Calculated properties

| crystal | space group | method | G-modulus [GPa] | Young's modulus of elasticity [GPa] |
|---|---|---|---|---|
| Ga2Si2O7 | P21/c, no. 14 | r²SCAN | 71 | 181 |
| Sr2NiRh | Amm2 | r²SCAN | 20 | 52 |
| LiAcN | P4/nmm, no. 129 | r2SCAN+rVV10 | 28 | 70 |
| Ta5Se2 | I4/mmm | r2SCAN+D4 | 43 | 109 |